DFT results

Within DFT-r2SCAN, a Fe5 Ga2 Si1(100) slab (No. 139) is found to have an electron work function of 4.56 eV.